First-principles data

W4Co2InSn (space group Cmcm) by r²SCAN → calculated band gap 0.00 eV
monoclinic BeGe20Si10N40 (space group Pm, no. 6) by HSE06 → calculated band gap 3.96 eV
rhombohedral Sn3Si2Te6 (space group R-3c, no. 167) by HSE06 → calculated band gap 1.33 eV
full-Heusler Ru2TiGe, start: HSE06 by GW (G0W0 from HSE06) → calculated band gap 0.35 eV
rhombohedral Ga2Ge2AsTe (space group R3m, no. 160) by G0W0 with spin-orbit coupling → calculated band gap 0.75 eV
rhombohedral Cs12O3Te2 (space group R-3m, no. 166) by r2SCAN+rVV10 → calculated band gap 0.00 eV
orthorhombic La2Se3 (space group Pnma, no. 62) by HSE06 → calculated band gap 1.32 eV; vs measured: La2Se3 (I-43d): band gap = 2.3 eV
orthorhombic UOs2SiC (space group Cmcm, no. 63) by HSE06 → calculated band gap 0.00 eV
SrMgBiI (space group P-3m1) by r2SCAN+rVV10 → calculated band gap 1.69 eV
Ta4NiSi (space group P4/mcc) by r²SCAN → calculated band gap 0.00 eV
rhombohedral ordered InTe0.5Se0.5 (space group R3m, no. 160) by r²SCAN → calculated band gap 0.66 eV
cubic K2Mo3Te4 (space group Pm-3m, no. 221) by HSE06 → calculated band gap 1.03 eV
monoclinic ordered Ga0.5Al1.5Te3 (space group P2_1, no. 4) by G0W0 with spin-orbit coupling → calculated band gap 2.30 eV
hexagonal AlO(OH) (space group P6_3mc, no. 186) by HSE06 → calculated band gap 7.86 eV
Sc2(CN2)3 (space group Pm) by HSE06 → calculated band gap 2.01 eV
monoclinic CeBiMg2Mo6O24 (space group P2_1, no. 4) by r²SCAN → calculated band gap 0.31 eV
KIn(SH)3 (space group R-3) by r2SCAN+rVV10 → calculated band gap 3.17 eV
triclinic LiCu15B16OSe31 (space group P1, no. 1) by r2SCANh → calculated band gap 2.31 eV
orthorhombic SnICl (space group Pmmn, no. 59) by HSE06 → calculated band gap 2.48 eV
triclinic Cu7Mo3O15(ClO4)(OH) (space group P1, no. 1) by HSE06 → calculated band gap 2.74 eV
monoclinic SrLa2Ga2ZrN6 (space group Cc, no. 9) by HSE06 → calculated band gap 3.00 eV
monoclinic SrCa2GeS4 (space group Pm, no. 6) by DD-r2SCANH with spin-orbit coupling → calculated band gap 2.20 eV
triclinic Li2Sn3O7 (space group P-1, no. 2) by HSE06 → calculated band gap 3.97 eV
monoclinic Ca4H5(NH)(NH2) (space group Cm, no. 8) by DD-r2SCANH → calculated band gap 3.88 eV
rhombohedral K3HgRu4O12 (space group R3, no. 146) by r²SCAN → calculated band gap 0.00 eV
monoclinic MgMo2O7 (space group P2_1/c, no. 14) by HSE06 → calculated band gap 5.11 eV
tetragonal KU2N2Te2 (space group I4/mmm, no. 139) by r²SCAN → calculated band gap 0.00 eV
orthorhombic Li2Al2SiAs4 (space group Pnma, no. 62) by HSE06 → calculated band gap 1.67 eV
triclinic Sb2SeBr4 (space group P1, no. 1) by HSE06 → calculated band gap 2.76 eV
trigonal SrMg2F6 (space group P-31m, no. 162) by HSE06 → calculated band gap 9.38 eV
orthorhombic NaGdIn11Al3F24 (space group Cmmm, no. 65) by r²SCAN → calculated band gap 2.51 eV
monoclinic V5O9 (space group C2/m, no. 12) by r²SCAN → calculated band gap 0.00 eV; vs measured: V5O9 (phase not stated): band gap = 0.2 eV (insulating phase, below metal-insulator transition)